Simulation summary

HSE06 predicts that Zn₅I₂O₁₂ (Pn3̄) has a computed E_gap of 2.69 eV.